DFT results

Be4SO7 (space group F-43m) was studied in PBEsol+D3 (remark: doubtful), where its hole mass (harmonic mean over directions) equals 1.381 m_e.
Within r2SCAN+D3(BJ), Cd4ZnS4Se (space group R3m) is found to have a hole mass (harmonic mean over directions) of 0.353 m_e.
MgHfIrAl (space group F-43m) was studied in rSCAN, where its hole mass (harmonic mean over directions) equals 0.618 m_e.
Within DFT-r2SCAN, Sc5YN6 (space group P2/m) is found to have a hole mass (harmonic mean over directions) of 0.352 m_e.
Cd3Zn3S2Se4 (space group P3m1) was studied in DFT-r2SCAN, where its hole mass (harmonic mean over directions) equals 0.368 m_e.
Within MS2, TiCrSi3C5 (space group P3m1) is found to have a hole mass (harmonic mean over directions) of 0.612 m_e and a largest spin moment on one atom of 1.972 μB.
Rb3SbF6 (space group R3) was studied in DFT-r2SCAN (remark: doubtful), where its hole mass (harmonic mean over directions) equals 8.951 m_e.
GdOH (space group P4/nmm) was studied in DFT-PBEsol (remark: doubtful), where its hole mass (harmonic mean over directions) equals 1.162 m_e.
ZnGaSbTe (space group R3m) was studied in DFT-PBEsol, where its hole mass (harmonic mean over directions) equals 0.092 m_e, its shear modulus (Hill average) equals 27.73 GPa, its Young's modulus (Hill average) equals 70.32 GPa, its elastic constant C11 equals 92.98 GPa and its elastic constant C12 equals 32.02 GPa.
Sr2TiZrO6 (space group C2/m) was studied in HISS (remark: doubtful), where its hole mass (harmonic mean over directions) equals 1.706 m_e.
SrPbSe2 (space group P4/mmm) was studied in LAK, where its hole mass (harmonic mean over directions) equals 0.212 m_e.
Within DFT-PBEsol, CaSiPAs (space group I2_12_12_1) is found to have a hole mass (harmonic mean over directions) of 0.314 m_e.